HSE06, intrinsic part, bands filled at 300 K predicts that orthorhombic TaW [Cmmm, no. 65] has a HSE06 SHC of -461 ħ/e S/cm and a SHC for spin along the spin-current direction (HSE06) of 229 ħ/e S/cm. HSE06, intrinsic part, bands filled at 300 K gives orthorhombic Ta3Mo3N4 [Amm2, no. 38] a HSE06 SHC of -231 ħ/e S/cm and a SHC for spin along the spin-current direction (HSE06) of 391 ħ/e S/cm. HSE06, intrinsic part, bands filled at 300 K predicts that hexagonal Hf2Ta2C2AsP [P-6m2, no. 187] has a HSE06 SHC of -588 ħ/e S/cm and a SHC for spin along the spin-current direction (HSE06) of 144 ħ/e S/cm. HSE06, intrinsic part, bands filled at 300 K gives hexagonal ZrPt3 [P63/mmc, no. 194] a HSE06 SHC of 166 ħ/e S/cm and a SHC for spin along the spin-current direction (HSE06) of 42 ħ/e S/cm.